{"formula": "monoclinic V2NbC2", "sg": "No. 15", "xc": "PBEsol", "electronic density of states near the Fermi level (within about 0.2 eV) [states/eV per atom]": 0.548, "VRH shear modulus G [GPa]": 134.2, "VRH-averaged elastic modulus E [GPa]": 338.0, "Poisson's ratio from the Hill-averaged bulk and shear moduli": 0.259, "polycrystalline longitudinal elastic wave velocity vl [km/s]": 7.894, "isotropic aggregate VS [km/s]": 4.503}
{"formula": "hexagonal Si2CGe", "sg": "No. 186", "case": "-2.25% (0001) biaxial strain, out-of-plane dimension fixed", "xc": "r²SCAN+D3(BJ)", "electronic density of states near the Fermi level (within about 0.2 eV) [states/eV per atom]": 0.182, "strain energy per atom [meV atom⁻¹]": 12.74, "half-trace of the in-plane stress tensor (compression negative) [GPa]": -6.459}
{"formula": "rhombohedral Zn2RuGa3", "sg": "No. 166", "xc": "PBEsol", "electronic density of states near the Fermi level (within about 0.2 eV) [states/eV per atom]": 0.246, "VRH shear modulus G [GPa]": 50.71, "VRH-averaged elastic modulus E [GPa]": 131.7, "stiffness matrix element C11 [GPa]": 142.3, "stiffness matrix element C12 [GPa]": 58.26, "stiffness matrix element C13 [GPa]": 101.2}
{"formula": "BaSr", "sg": "P63/mmc", "xc": "r²SCAN+SOC", "electronic density of states near the Fermi level (within about 0.2 eV) [states/eV per atom]": 1.319}
{"formula": "inverse perovskite La3InO", "case": "1.5 GPa", "xc": "r2SCAN", "electronic density of states near the Fermi level (within about 0.2 eV) [states/eV per atom]": 0.575}
{"formula": "tetragonal Pt4Pd3In", "sg": "No. 139", "xc": "r²SCAN+D3(BJ)-ATM+SOC", "electronic density of states near the Fermi level (within about 0.2 eV) [states/eV per atom]": 1.129}
{"formula": "LaPdZn2", "sg": "R3m", "xc": "MN12-L", "electronic density of states near the Fermi level (within about 0.2 eV) [states/eV per atom]": 0.631, "average Fermi velocity [10⁵ m/s]": 4.398}
{"formula": "tetragonal LuTa2Ge2", "sg": "No. 139", "xc": "PBEsol", "electronic density of states near the Fermi level (within about 0.2 eV) [states/eV per atom]": 0.282, "stiffness matrix element C11 [GPa]": 153.1, "stiffness matrix element C12 [GPa]": 171.2, "stiffness matrix element C13 [GPa]": 93.72, "stiffness matrix element C33 [GPa]": 280.7, "stiffness matrix element C44 [GPa]": 74.55}